Computed values

crystal	space group	method	net magnetic moment [μB per atom]
TiVTc4	P4/mmm	PBEsol	0.00